Q: What does LDA give for a free-standing 2D crystal of VTeSe4 [C2/m] (2-layer)?
A: The calculated band gap is 0.00 eV.

Q: What does LDA give for Ti3S2SeTe3 [R3]?
A: The calculated band gap is 0.00 eV.

Q: What does r²SCAN give for BaMg2As2 [I4/mmm]?
A: The calculated band gap is 0.95 eV.

Q: What does HISS give for Ir5CoAl4(110) surface [P4/mmm] (6.3 Å thick)?
A: The calculated band gap is 0.00 eV.